DFT (r2SCAN) run on VRuO3 [R-3, #148] finished: net magnetic moment = 0.20 μB per atom
DFT (PBEsol) run on Mn2S3 [R-3c, #167], under 6 GPa finished: net magnetic moment = 0.00 μB per atom
DFT (r2SCAN) run on K2Pd2CoS4 [Fmmm], spins alternating (001) planes finished: net magnetic moment = 0.00 μB per atom
PBE+U run on Mn2KCs2F7 [I4/mmm, #139] finished: net magnetic moment = 0.00 μB per atom
DFT (PBEsol) run on Ru2USi2 [I4/mmm, #139] (remark: not the ground state) finished: net magnetic moment = 0.29 μB per atom
revTPSS run on Al4Co2Mn [R-3m, #166] finished: net magnetic moment = 0.45 μB per atom
DFT (PBEsol) run on Pb2Ir3Co3Ca4 [R-3m, #166], (0001) in-plane biaxial strain of +2% finished: net magnetic moment = 0.27 μB per atom
r2SCAN+rVV10 run on Zn6NiMn [I4/mmm, #139], under 6 GPa finished: net magnetic moment = 0.00 μB per atom